HSE06 hybrid DFT gives the nitrogen–vacancy centre in cubic C (Fd-3m) (q = -2, S = 1/2, approximate Cs symmetry) a net spin on all the C atoms of 0.99 electrons and a net spin on all the N atoms of 0.01 electrons.